DFT results

compound; symmetry; system; theory; remark; result
fluorine; Fmmm, no. 69; 2 GPa; HSE06+D3; without LO-TO splitting; highest zone-center phonon 1104 cm-1
AlAs₅GaIn₃; Imm2, no. 44; constrained to the In₃GaAlP₅ lattice; HLE17; -; calculated band gap 0.96 eV